Calculated properties

Formula  System  Method  Remark  Fermi level above the amorphous La2O3 VBM at which charge states +2 and 0 have equal formation energy [eV]
an O vacancy near the interface of amorphous La2O3 on amorphous SiO2  0.3 Å into the amorphous SiO2 from interface 1  TASK  one site in one model; the same calculation in HSE06 missed its lab check  2.12